Within LAK on r2SCAN geometries, InP (space group F-43m) doped with Te to 1.2×10²¹ cm⁻³ (6.25% substitution of P) (periodic doping, neutral charge state, lattice vectors held at pristine r2SCAN+rVV10 values, SOC off) (remark: not checked against measurements) is found to have a number of conduction-band electrons per donor of 1.